DFT results

Crystal  Symmetry  Case  experimental value  Functional  a-axis lattice constant [Å]  c-axis length [Å]  Theoretical density [g/cm³]  avg. NN distance r_NN [Å]  Smallest first-neighbour distance of nickel [Å]  Maximum distance from Ni to its first-shell neighbors [Å]
FePt2Ni  P4/mmm, No. 123  +2% uniaxial strain along [001]  unstrained FePt2Ni (ferronickelplatinum, P4/mmm): a = 3.871, c = 3.635 Å, density 15.39 g/cm³ (calculated from X-ray cell)  GGA-PBEsol  3.786  3.702  15.79  2.648  2.648  2.677